Relaxed structures from a DFT study of the reaction OH* + aniline → NHPh* + H2O (surface group's replacement) on hydroxylated hexagonal La2O3(0001), with 10.0 OH per nm²

They can include metastable forms and reference structures, such as a clean host or a free molecule. Learned potentials proposed many of the starting structures, and made any amorphous part.

A slab (C6H19La36NO60), relaxed in r2SCAN+rVV10 with the first 45 atoms held:
122
Lattice="11.7859 0 0 -5.893 10.2069 0 0 0 30" pbc="T T F"
O 1.963 1.134 6
O 5.891 1.134 6
O 9.82 1.134 6
O -0.001 4.536 6
O 3.927 4.536 6
O 7.856 4.536 6
O -1.966 7.938 6
O 1.963 7.938 6
O 5.891 7.938 6
La -0.001 2.267 6.603
La 3.928 2.267 6.603
La 7.856 2.267 6.603
La -1.965 5.67 6.603
La 1.963 5.67 6.603
La 5.892 5.67 6.603
La -3.93 9.072 6.603
La -0.001 9.072 6.603
La 3.928 9.072 6.603
O 3.926 0 8.106
O 7.855 0 8.106
O 11.784 0 8.106
O 1.962 3.402 8.106
O 5.891 3.402 8.106
O 9.82 3.402 8.106
O -0.002 6.805 8.106
O 3.926 6.805 8.106
O 7.855 6.805 8.106
La 1.96 1.131 9.585
La 5.888 1.131 9.585
La 9.817 1.131 9.585
La -0.005 4.533 9.585
La 3.924 4.533 9.585
La 7.853 4.533 9.585
La -1.969 7.936 9.585
La 1.96 7.936 9.585
La 5.888 7.936 9.585
O -0.004 2.265 10.241
O 3.924 2.265 10.241
O 7.853 2.265 10.241
O -1.968 5.668 10.241
O 1.96 5.668 10.241
O 5.889 5.668 10.241
O -3.933 9.07 10.241
O -0.004 9.07 10.241
O 3.924 9.07 10.241
O 5.898 1.045 12.011
O 1.889 1.181 12.042
O 9.884 1.158 12.039
O 5.894 7.93 11.966
O 3.997 4.58 12.079
O 7.805 4.576 12.099
O -1.95 7.904 12.138
O 1.898 7.876 12.117
O -0.005 4.562 12.252
La 3.927 2.225 12.684
La 7.872 2.219 12.667
La 5.892 5.778 12.73
La -3.998 9.118 12.746
La -0.009 9.072 12.669
La 3.947 9.072 12.736
La -0.006 2.249 12.797
La -2.045 5.635 12.759
La 2.052 5.633 12.754
O 5.939 2.787 14.187
O 5.713 9.877 14.222
O 9.328 3.207 14.279
O 2.608 3.282 14.336
O 4.01 7.138 14.314
O -4.032 7.327 14.345
O 8.123 0.105 14.395
O 3.648 0.261 14.394
H 5.902 3.648 14.672
O -0.068 8.655 15.024
O 1.627 5.878 15.135
O 5.949 5.208 15.224
O -1.746 5.807 15.165
O 0.12 2.365 15.343
La 9.877 1.285 15.652
La 5.899 0.785 15.753
La 3.719 4.759 15.794
La 5.866 7.83 15.75
La 2.198 1.439 15.885
La 8.097 4.558 15.867
La -2.135 7.993 15.888
La 2.013 8.035 15.914
La -0.005 4.612 16.171
O 7.678 2.226 16.606
O 4.428 2.559 16.685
O 4.094 9.395 16.83
O -4.438 9.482 16.785
O 7.88 6.616 17.244
O 3.837 6.665 17.317
O -0.077 6.938 17.346
O -1.815 10.001 17.345
O -1.832 3.569 17.407
O 1.924 3.643 17.392
H 7.812 2.053 17.554
H 4.401 2.465 17.644
H -3.907 9.404 17.586
O 1.138 9.699 17.628
H 3.955 9.097 17.733
H 0.44 9.075 17.876
H 9.594 3.213 18.223
H 7.872 6.698 18.201
H -1.408 10.185 18.195
H 2.297 3.63 18.277
H 3.814 6.587 18.274
H -0.096 6.908 18.307
H 7.625 0.609 19.083
N 7.818 1.567 19.401
H 7.744 4.209 19.583
C 6.695 2.336 19.708
C 6.781 3.734 19.746
H 5.383 0.656 19.905
C 5.443 1.739 19.891
C 5.647 4.505 19.948
H 8.627 1.689 19.989
H 5.735 5.586 19.959
C 4.308 2.517 20.086
C 4.4 3.906 20.112
H 3.349 2.032 20.231
H 3.517 4.513 20.273

A slab (C6H19La36NO60), relaxed in r2SCAN+rVV10 with the first 45 atoms held:
122
Lattice="11.7859 0 0 -5.893 10.2069 0 0 0 30" pbc="T T F"
O 1.963 1.134 6
O 5.891 1.134 6
O 9.82 1.134 6
O -0.001 4.536 6
O 3.927 4.536 6
O 7.856 4.536 6
O -1.966 7.938 6
O 1.963 7.938 6
O 5.891 7.938 6
La -0.001 2.267 6.603
La 3.928 2.267 6.603
La 7.856 2.267 6.603
La -1.965 5.67 6.603
La 1.963 5.67 6.603
La 5.892 5.67 6.603
La -3.93 9.072 6.603
La -0.001 9.072 6.603
La 3.928 9.072 6.603
O 3.926 0 8.106
O 7.855 0 8.106
O 11.784 0 8.106
O 1.962 3.402 8.106
O 5.891 3.402 8.106
O 9.82 3.402 8.106
O -0.002 6.805 8.106
O 3.926 6.805 8.106
O 7.855 6.805 8.106
La 1.96 1.131 9.585
La 5.888 1.131 9.585
La 9.817 1.131 9.585
La -0.005 4.533 9.585
La 3.924 4.533 9.585
La 7.853 4.533 9.585
La -1.969 7.936 9.585
La 1.96 7.936 9.585
La 5.888 7.936 9.585
O -0.004 2.265 10.241
O 3.924 2.265 10.241
O 7.853 2.265 10.241
O -1.968 5.668 10.241
O 1.96 5.668 10.241
O 5.889 5.668 10.241
O -3.933 9.07 10.241
O -0.004 9.07 10.241
O 3.924 9.07 10.241
O 5.885 1.041 12.007
O 1.89 1.163 12.045
O 9.888 1.17 12.044
O 5.887 7.936 11.965
O 3.979 4.574 12.098
O 7.784 4.578 12.083
O -1.928 7.888 12.133
O 1.931 7.895 12.129
O 0.003 4.565 12.235
La 3.916 2.214 12.676
La 7.855 2.223 12.673
La 5.886 5.782 12.734
La -0.002 9.069 12.665
La -0.005 2.256 12.788
La -2.052 5.625 12.751
La 2.045 5.641 12.757
La -3.977 9.088 12.753
La 3.977 9.102 12.75
O 5.877 2.77 14.19
O 5.926 9.874 14.245
O 2.542 3.206 14.329
O 9.244 3.264 14.281
O -4.044 7.198 14.331
O 4.037 7.248 14.33
O 3.628 0.167 14.418
O 8.143 0.214 14.406
H 5.887 3.634 14.673
O 0.021 8.676 15.009
O -1.675 5.849 15.132
O 1.707 5.818 15.149
O 5.874 5.187 15.225
O -0.023 2.39 15.318
La 1.996 1.349 15.747
La 5.909 0.781 15.768
La 9.721 1.407 15.762
La 3.698 4.629 15.844
La 8.078 4.699 15.806
La 5.881 7.839 15.751
La -2.038 8.016 15.905
La 2.078 8.002 15.924
La -0.006 4.643 16.212
O 7.505 2.425 16.625
O 4.218 2.315 16.704
O 4.246 9.445 16.816
O -4.153 9.425 16.893
O 3.9 6.616 17.263
O 7.899 6.666 17.298
O 0.037 6.892 17.299
O -1.902 3.605 17.369
O 1.85 3.552 17.389
O -1.252 9.692 17.546
H 7.701 2.283 17.563
O 1.484 9.773 17.563
H 4.307 2.336 17.664
H -4.107 8.917 17.709
H 3.858 9.307 17.686
H -2.025 10.1 17.943
H 0.632 9.512 17.951
H 9.492 3.35 18.209
H 7.905 6.494 18.244
H 3.93 6.639 18.223
H -0.047 7.266 18.18
H 2.159 3.467 18.294
H 7.883 0.728 18.966
H 5.544 0.903 19.292
N 8.094 1.635 19.408
C 5.702 1.89 19.716
C 7.008 2.371 19.876
H 8.924 1.659 19.979
H 3.616 2.269 19.996
C 4.62 2.673 20.1
C 7.194 3.642 20.434
C 4.805 3.941 20.641
H 8.202 4.027 20.558
C 6.104 4.414 20.81
H 3.957 4.544 20.941
H 6.271 5.396 21.238

A slab (C6H19La36NO60), relaxed in r2SCAN+rVV10 with the first 45 atoms held:
122
Lattice="11.7859 0 0 -5.893 10.2069 0 0 0 30" pbc="T T F"
O 1.963 1.134 6
O 5.891 1.134 6
O 9.82 1.134 6
O -0.001 4.536 6
O 3.927 4.536 6
O 7.856 4.536 6
O -1.966 7.938 6
O 1.963 7.938 6
O 5.891 7.938 6
La -0.001 2.267 6.603
La 3.928 2.267 6.603
La 7.856 2.267 6.603
La -1.965 5.67 6.603
La 1.963 5.67 6.603
La 5.892 5.67 6.603
La -3.93 9.072 6.603
La -0.001 9.072 6.603
La 3.928 9.072 6.603
O 3.926 0 8.106
O 7.855 0 8.106
O 11.784 0 8.106
O 1.962 3.402 8.106
O 5.891 3.402 8.106
O 9.82 3.402 8.106
O -0.002 6.805 8.106
O 3.926 6.805 8.106
O 7.855 6.805 8.106
La 1.96 1.131 9.585
La 5.888 1.131 9.585
La 9.817 1.131 9.585
La -0.005 4.533 9.585
La 3.924 4.533 9.585
La 7.853 4.533 9.585
La -1.969 7.936 9.585
La 1.96 7.936 9.585
La 5.888 7.936 9.585
O -0.004 2.265 10.241
O 3.924 2.265 10.241
O 7.853 2.265 10.241
O -1.968 5.668 10.241
O 1.96 5.668 10.241
O 5.889 5.668 10.241
O -3.933 9.07 10.241
O -0.004 9.07 10.241
O 3.924 9.07 10.241
O 5.9 1.047 12.017
O 1.886 1.176 12.042
O 9.883 1.16 12.041
O 5.899 7.927 11.964
O 3.999 4.576 12.073
O 7.806 4.576 12.097
O -1.953 7.908 12.134
O 1.899 7.877 12.107
O -0.007 4.564 12.269
La 3.92 2.226 12.683
La 7.874 2.226 12.674
La 2.06 5.636 12.747
La 5.889 5.775 12.736
La -3.998 9.114 12.748
La -0.006 9.071 12.665
La 3.946 9.066 12.734
La -0.006 2.249 12.794
La -2.052 5.64 12.762
O 5.92 2.805 14.168
O 5.692 9.859 14.234
O 9.338 3.22 14.3
O 2.59 3.285 14.336
O 4.03 7.11 14.289
O 8.123 0.098 14.381
O 3.646 0.27 14.4
O -4.033 7.335 14.355
H 5.915 3.653 14.678
O -0.076 8.658 15.019
O 1.635 5.889 15.112
O 5.967 5.207 15.25
O -1.753 5.824 15.163
O 0.115 2.337 15.34
La 9.873 1.263 15.646
La 5.882 0.787 15.726
La 3.724 4.756 15.792
La 5.858 7.828 15.751
La 2.198 1.438 15.899
La 8.106 4.579 15.908
La -2.134 8.003 15.908
La 1.995 8.032 15.929
La 0.003 4.601 16.095
O 7.675 2.227 16.536
O 4.417 2.553 16.681
O 4.09 9.389 16.84
O -4.431 9.478 16.783
O 7.899 6.63 17.277
O 3.816 6.659 17.301
O -0.054 6.9 17.32
O 1.893 3.643 17.375
O -1.774 9.996 17.357
H 7.737 2.093 17.489
O -1.863 3.564 17.462
H 4.429 2.499 17.644
H -3.954 9.376 17.614
O 1.169 9.734 17.594
H 3.939 9.127 17.752
H 0.416 9.213 17.905
H 4.418 0.087 18.22
H 7.899 6.723 18.233
H 2.289 3.649 18.251
H 3.785 6.621 18.26
H -0.037 6.939 18.28
H -1.629 3.658 18.389
H 7.639 0.64 19.002
H 8.672 1.981 19.206
H 7.785 4.177 19.185
C 6.821 3.743 19.439
H 5.802 5.62 19.392
N 7.822 1.522 19.506
C 6.726 2.353 19.62
C 5.701 4.553 19.56
C 5.469 1.812 19.937
C 4.458 4.009 19.875
H 3.59 4.648 19.993
H 5.394 0.745 20.12
C 4.356 2.632 20.066
H 3.401 2.19 20.333

A slab (C6H19La36NO60), relaxed in r2SCAN+rVV10 with the first 45 atoms held:
122
Lattice="11.7859 0 0 -5.893 10.2069 0 0 0 30" pbc="T T F"
O 1.963 1.134 6
O 5.892 1.134 6
O 9.82 1.134 6
O -0.001 4.536 6
O 3.927 4.536 6
O 7.856 4.536 6
O -1.966 7.938 6
O 1.963 7.938 6
O 5.892 7.938 6
La -0.001 2.267 6.603
La 3.928 2.267 6.603
La 7.856 2.267 6.603
La -1.965 5.67 6.603
La 1.963 5.67 6.603
La 5.892 5.67 6.603
La -3.93 9.072 6.603
La -0.001 9.072 6.603
La 3.928 9.072 6.603
O 3.926 0 8.106
O 7.855 0 8.106
O 11.784 0 8.106
O 1.962 3.402 8.106
O 5.891 3.402 8.106
O 9.82 3.402 8.106
O -0.002 6.805 8.106
O 3.926 6.805 8.106
O 7.855 6.805 8.106
La 1.96 1.131 9.585
La 5.888 1.131 9.585
La 9.817 1.131 9.585
La -0.005 4.533 9.585
La 3.924 4.533 9.585
La 7.853 4.533 9.585
La -1.969 7.936 9.585
La 1.96 7.936 9.585
La 5.888 7.936 9.585
O -0.004 2.265 10.241
O 3.924 2.265 10.241
O 7.853 2.265 10.241
O -1.968 5.668 10.241
O 1.96 5.668 10.241
O 5.889 5.668 10.241
O -3.933 9.07 10.241
O -0.004 9.07 10.241
O 3.924 9.07 10.241
O 5.876 1.044 12.014
O 1.893 1.16 12.039
O 9.889 1.189 12.042
O 5.884 7.938 11.966
O 3.976 4.572 12.099
O 7.78 4.58 12.084
O -1.917 7.869 12.115
O 1.942 7.895 12.143
O 0 4.566 12.249
La 3.906 2.218 12.68
La 7.844 2.22 12.678
La 5.884 5.787 12.737
La -3.955 9.074 12.743
La -0.005 9.065 12.656
La 3.985 9.121 12.74
La 0.002 2.254 12.79
La -2.061 5.629 12.755
La 2.048 5.628 12.776
O 5.856 2.776 14.217
O 6.048 9.898 14.246
O 2.494 3.184 14.319
O 9.138 3.253 14.346
O -4.04 7.136 14.313
O 4.041 7.338 14.331
O 3.636 0.097 14.386
O 8.143 0.247 14.39
H 5.86 3.66 14.667
O 0.044 8.65 14.989
O -1.671 5.837 15.145
O 5.821 5.191 15.235
O 1.756 5.789 15.176
O -0.124 2.404 15.321
La 5.886 0.759 15.73
La 1.89 1.277 15.665
La 5.9 7.838 15.749
La 9.631 1.437 15.845
La 8.053 4.724 15.802
La 3.693 4.533 15.945
La -2.001 8.008 15.923
La 2.123 7.998 15.867
La 0.008 4.648 16.232
O 4.073 2.127 16.633
O 7.292 2.538 16.848
O 4.404 9.5 16.809
O -4.053 9.381 16.874
O 3.91 6.677 17.229
O 7.844 6.609 17.338
O 0.064 6.897 17.303
O 1.823 3.508 17.416
O -1.945 3.601 17.364
O 1.724 9.965 17.374
H 7.552 2.046 17.638
H 3.975 2.136 17.592
H 3.86 9.44 17.604
O -1.072 9.626 17.573
H -4.112 9.033 17.768
H 6.097 3.659 17.907
H 0.997 9.793 17.99
H -1.794 10.091 18.006
H -0.057 7.453 18.079
H 3.823 6.884 18.163
H 9.545 3.576 18.277
N 5.357 4.222 18.333
H -3.804 6.625 18.289
H 2.034 3.409 18.35
H 5.536 5.216 18.365
H 5.563 1.697 19.12
C 4.687 3.65 19.402
C 4.841 2.283 19.681
H 3.634 5.443 19.957
C 3.769 4.387 20.162
C 4.075 1.674 20.667
H 4.213 0.615 20.858
C 3.017 3.768 21.15
C 3.155 2.407 21.407
H 2.309 4.358 21.722
H 2.561 1.93 22.175

A slab (C6H17La36NO59), relaxed in r2SCAN+rVV10 with the first 45 atoms held:
119
Lattice="11.7859 0 0 -5.893 10.2069 0 0 0 30" pbc="T T F"
O 1.963 1.134 6
O 5.891 1.134 6
O 9.82 1.134 6
O -0.001 4.536 6
O 3.927 4.536 6
O 7.856 4.536 6
O -1.966 7.938 6
O 1.963 7.938 6
O 5.891 7.938 6
La -0.001 2.267 6.603
La 3.928 2.267 6.603
La 7.856 2.267 6.603
La -1.965 5.67 6.603
La 1.963 5.67 6.603
La 5.892 5.67 6.603
La -3.93 9.072 6.603
La -0.001 9.072 6.603
La 3.928 9.072 6.603
O 3.926 0 8.106
O 7.855 0 8.106
O 11.784 0 8.106
O 1.962 3.402 8.106
O 5.891 3.402 8.106
O 9.82 3.402 8.106
O -0.002 6.805 8.106
O 3.926 6.805 8.106
O 7.855 6.805 8.106
La 1.96 1.131 9.585
La 5.888 1.131 9.585
La 9.817 1.131 9.585
La -0.005 4.533 9.585
La 3.924 4.533 9.585
La 7.853 4.533 9.585
La -1.969 7.936 9.585
La 1.96 7.936 9.585
La 5.888 7.936 9.585
O -0.004 2.265 10.241
O 3.924 2.265 10.241
O 7.853 2.265 10.241
O -1.968 5.668 10.241
O 1.96 5.668 10.241
O 5.889 5.668 10.241
O -3.933 9.07 10.241
O -0.004 9.07 10.241
O 3.924 9.07 10.241
O 5.888 7.916 11.947
O 5.887 1.053 12.006
O 1.897 1.195 12.018
O 9.882 1.197 12.022
O 3.995 4.549 12.104
O 7.785 4.547 12.107
O -0.009 4.553 12.237
O -1.91 7.886 12.17
O 1.903 7.888 12.172
La 3.905 2.206 12.728
La 7.868 2.201 12.725
La -2.054 5.617 12.734
La 2.042 5.609 12.734
La 5.888 5.78 12.732
La -3.988 9.121 12.726
La -0.004 9.1 12.665
La 3.981 9.121 12.726
La 0 2.235 12.811
O 5.896 9.866 14.168
O 5.894 2.59 14.317
O -4.073 7.243 14.322
O 4.069 7.242 14.319
O 3.373 0.111 14.421
O 8.396 0.116 14.422
O 9.17 3.231 14.415
O 2.556 3.256 14.372
H 5.884 3.481 14.743
O -1.682 5.886 15.091
O 1.666 5.901 15.09
O -0.01 8.952 15.06
O 5.884 5.131 15.212
O -0.02 2.45 15.288
La 5.889 7.912 15.663
La -2.052 8.073 15.766
La 2.04 8.084 15.767
La 1.99 1.387 15.872
La 9.758 1.392 15.893
La 8.084 4.732 15.876
La 3.681 4.754 15.872
La 5.896 0.901 16.134
La -0.001 4.671 16.171
O 4.174 2.493 16.649
O 7.6 2.526 16.79
O 5.885 10.128 16.978
O -3.95 6.964 17.149
O 3.932 6.981 17.134
O -0.004 7.08 17.199
O -2.202 9.973 17.262
O 2.196 9.964 17.26
O 1.854 3.724 17.416
O -1.832 3.773 17.444
H 4.096 2.5 17.612
H 7.425 2.255 17.713
H 5.879 10.04 17.937
H -3.93 7.071 18.104
H 3.889 7.081 18.089
H -0.005 7.232 18.148
H 7.927 0.053 18.163
H -2.184 10.159 18.205
H 9.61 3.566 18.316
H 2.126 3.661 18.34
H 6.279 3.882 18.724
N 6.106 1.257 18.808
H 5.899 0.311 19.131
C 5.406 3.523 19.26
C 5.244 2.116 19.413
H 4.674 5.488 19.64
C 4.49 4.426 19.772
C 4.102 1.713 20.158
H 3.954 0.651 20.346
C 3.358 3.998 20.469
C 3.189 2.628 20.662
H 2.652 4.71 20.878
H 2.332 2.266 21.221
